Calculations on Ag migration by the interstitial mechanism in monoclinic ZrO2 (P21/c) (path: the lowest for long-range travel, charge +2) with hybrid DFT (HSE06) (remark: a rival form or path lies close; not checked against measurements) yield a ΔV_m (> 0 if the migration barrier rises under compression) of 11.9 Å³.

Calculations on Ca_Al–F_O in α-Al₂O₃ (R3̄c, rhombohedral) (charge +2, spin 1, about C1 symmetry, nucleus: O with 3 Al at 1.86 to 1.96 Å, 1 O at 2.13 Å and 1 Ca at 2.14 Å, 2.13 Å from the atom with the most spin, mean of 2 alike) with DD-PBE0 on HSE06 geometries yield an isotropic hyperfine parameter a for ¹⁷O of -36.4 MHz, an axial component of the ¹⁷O hyperfine tensor, (A∥ − A_iso)/2 of -36.9 MHz, a C_Q(¹⁷O) of -7.08 MHz and a Voronoi atomic spin population ρ of 0.440 electrons.